Calculated properties

[r²SCAN] RuSi (#221), in hydrostatic tension: mean stress σ_m in hydrostatic tension at 0.8% mean normal strain = 6.26 GPa, mean stress σ_m in hydrostatic tension at 2% mean normal strain = 14.3 GPa, mean stress σ_m in hydrostatic tension at 4% mean normal strain = 24.8 GPa
[r²SCAN] Ru (#225), in hydrostatic tension (remark: run without spin, though a magnetic state lies lower at the highest stress; past the first instability in r2SCAN): mean stress σ_m in hydrostatic tension at 16% mean normal strain = 48.3 GPa, mean stress σ_m in hydrostatic tension at 18% mean normal strain = 47.0 GPa